Sn₄CuAu₃ (P-3m1), (10-10) surface plane, 3.7-Å-thick slab by DFT-PBEsol -> average distance from each atom to its closest neighbor 2.673 Å, slab thickness d between the centres of the outermost atoms 2.068 Å, smallest interatomic separation 2.608 Å